DFT results

NaAgLi2S2 (P-4m2, no. 115) / HSEsol (remark: doubtful: it includes the strain energy of another functional's geometry) / energy of mixing from NaLiS and AgLiS in the F-43m structure: 2.304 meV/atom